Simulation summary

compound; case; method; remark; Ge doping energy ΔE with uptake of GeO2 (rutile) and release of ZrO2 (monoclinic) [eV per Ge]; dopant-induced shift in the vacuum-level step ΔE_vac (dopant side minus far side) [eV]
a free-standing (100) film of 6 cation layers cut from polar orthorhombic (Pca21) ZrO2; polar axis c, 1×2 cell, bare, doped with 1 Ge for Zr per 51 Å² cell, dopants in the second cation layer; r2SCAN+rVV10; "not checked against measurements; includes the doped film's leaving its phase"; -0.241; -0.05